DFT results

Pt2Mo3W3 (space group P-4m2)
functional: PET-OMat-S (machine-learned potential)
formation energy: -0.05 eV/atom

Rb2SnPbAsBi (space group P3m1), P3m1 chemical order, 50% hetero-pairs
functional: r2SCAN
formation energy: -0.39 eV/atom